Computed values

When C3Mo2Ta2 (R-3m) is calculated with r2SCAN, the bulk modulus is 298 GPa.
We ran r2SCAN+U on the (001) surface of RbCrV2O7 (P21/c) and found that its surface energy is 0.54 J/m².
When AgTe2Y (P-421m) is calculated with HSE06, the theoretical least direct gap is 1.49 eV and the theoretical band gap with spin-orbit coupling is 1.38 eV.
When B2CIr2Y (I4/mmm) is calculated with G0W0 from r2SCAN, the lifetime of electrons at 2 eV by G0W0 is 11.4 fs, the inelastic mean free path of electrons at 2 eV by G0W0 is 6.8 nm, the inelastic mean free path of electrons at 5 eV by G0W0 is 1.6 nm, the lifetime of holes at 2 eV by G0W0 is 4.1 fs and the inelastic mean free path of holes at 2 eV by G0W0 is 1.58 nm.
We ran r2SCAN on Cu7S4 (Pnma) and found that its bulk modulus is 90 GPa.
When C7Re2Sc5 (Cmmm) is calculated with r2SCAN, the volume is 12.2 Å³ per atom.
We ran HSE06 on BaGe2O5 (Cmce) (temperature: 300) and found that its lattice thermal conductivity along c at 300 K by the Boltzmann equation in HSE06 is 2.04 W/(m K).
When CSY2 (R-3m) is calculated with a calculation of effective masses (r2SCAN on HSE06's structure, without spin-orbit coupling), the density-of-states mass of the electrons is 0.57 mₑ, the density-of-states mass of the holes is 0.83 mₑ, the mean hole mass is 0.49 mₑ, the electrons' least distance to the next band, among the states near their edge is 3.85 eV, the electron mass in the lightest direction is 0.17 mₑ and the electron mass in the heaviest direction is 0.23 mₑ.